Ag2AuS4Si (I-42m, tetragonal); DFT-r2SCAN; colour CIELAB (L*) 46; colour CIELAB (a*) 3; colour CIELAB (b*) -13; colour CIELAB (C*) 13
Mo2Zr (P63/mmc, hexagonal); DFT-r2SCAN; colour CIELAB (L*) 82; colour CIELAB (a*) 2; colour CIELAB (b*) 2; colour CIELAB (C*) 3